Computed values

CaRhBi2 intermetallic (Cmcm) by r²SCAN+rVV10 → main component V_zz of the EFG tensor at Ca -2.13 ×10²¹ V/m², asymmetry parameter of the electric field gradient at Ca 0.81, modulus of the calcium nuclear quadrupole coupling e²Qq/h 2.10 MHz, highest-frequency Ca NQR line 0.419 MHz, main component V_zz of the EFG tensor at Rh 3.33 ×10²¹ V/m², asymmetry parameter of the electric field gradient at Rh 0.30
K3Mn2Br3Cl4 (Immm) by r²SCAN+U+rVV10 → spacing between the uppermost valence band and the next one of like spin 0.00 eV
Ba2MgAu3Ge4 (barium magnesium gold germanide) (P-4m2) by r2SCAN meta-GGA → modulus of the magnesium nuclear quadrupole coupling e²Qq/h 3.43 MHz, highest-frequency Mg NQR line 1.03 MHz
Na2AgHgF8 (sodium silver mercury fluoride) (P-1) by HSE06 hybrid DFT → maximum absolute local magnetic moment on Hg (atomic-sphere integration) 0.35 μB, maximum absolute local magnetic moment on F (atomic-sphere integration) 0.17 μB